Calculated properties

[r2SCAN meta-GGA] LaFe2Ga2 [I4/mmm]: E_f = -0.2 eV/atom
[PET-OMat-S (machine-learned potential)] In3Al2PSb4 [R3m] (remark: without LO-TO splitting): ω_max(Γ) = 402 cm⁻¹
[OFR2] V5Mo [P-3m1], biaxially strained by +1.2% in the (0001) plane: mean density of states in a window of roughly ±0.2 eV centred on EF = 1.407 states/eV per atom, average in-plane stress (tensile positive) = 1.502 GPa
[r2SCAN meta-GGA] V6PtZn [Pm-3] (remark: doubtful: the average over energy may be far from the value at the Fermi level itself, and can even change the other way): mean density of states in a window of roughly ±0.2 eV centred on EF = 1.144 states/eV per atom
[r2SCAN+SOC] LaCu2Ga3 [P6/mmm]: volume = 17 Å3/atom
[r2SCAN meta-GGA] ScNbCo4 [F-43m] (remark: without LO-TO splitting): ω_max(Γ) = 341 cm⁻¹
[DFT (PBEsol)] Gd2La2O3N [Pm]: volume = 16 Å3/atom
[M08-HX] magnesium selenide (MgSe) [Pmmn]: theoretical E_gap = 5.5 eV; vs measured: MgSe (zinc blende, F-43m): band gap 4.05 eV (300 K)
[DFT (PBEsol)] Cs3OI [Pm-3m]: frequency of the lowest Γ-point optical mode (negative values denote imaginary frequencies) = -78.81 cm⁻¹
[mBEEF] TiW2Al2 [P4/mbm]: theoretical E_gap = 0.0 eV
[MACE-MPA-0 (machine-learned potential)] Nb2Ta2GeSi [P4mm] (remark: doubtful: the cell is unstable against strain in DFT): single-crystal elastic constant C11 = 211.8 GPa, single-crystal elastic constant C12 = 230.4 GPa, single-crystal elastic constant C13 = 124.9 GPa, single-crystal elastic constant C33 = 368.7 GPa, single-crystal elastic constant C44 = 81.73 GPa
[HSE06 hybrid DFT] HfCuGe [P4/nmm] (remark: doubtful: it includes the strain energy of another functional's geometry): E_f = -0.6 eV/atom